Simulation summary

HISS predicts that the (11-20) facet of trigonal KNaCu2Te2 (P-3m1, no. 164) (6.6 Å thick film) (remark: doubtful: it includes the strain energy of another functional's geometry) has a surface energy of 0.42 J/m2. PET-OMat-S (machine-learned potential) predicts that orthorhombic LaAuInGa2 (Imm2, no. 44) has an energy of formation of -0.60 eV/atom. r2SCAN+rVV10 gives the (100) facet of tetragonal Ir3Rh (I4/mmm, no. 139) (5.7 Å thick film) a work function of 5.42 eV. DFT (r2SCAN) predicts that rhombohedral scandium(III) selenide (Sc2Se3) (R-3, no. 148) has a calculated widest gap near the Fermi level of 1.307 eV and a calculated gap between filled and empty levels of 1.307 eV. Measurements on Sc2Se3 (Fddd) find a band gap of 2.13 eV.